Simulation summary

compound & theory & remark & result \\
\hline
an interstitial O2 molecule in amorphous Ga2O3 & HSE06 & a learned potential made the glass; not checked against measurements; only 4 of 8 sites gave a value; it may sooner change its charge at most sites; a lower hop is often missed; one hop doesn't show how mobile it is; the sites that gave a value needn't be typical & std. dev. among sites neighboring voids of the lowest single-hop E$_{a}$ for O$_{2}$ migration (charge 0) 0.79 eV \\
amorphous InGaZnO$_{4}$ (quenching rate = 270 K/ps) containing one interstitial N$_{2}$ molecule & HSE06 & a learned potential made the glass; not checked against measurements; a lower hop is often missed; one hop doesn't show how mobile it is & std. dev. among sites neighboring voids of the lowest single-hop E$_{a}$ for N$_{2}$ migration (charge 0) 0.98 eV \\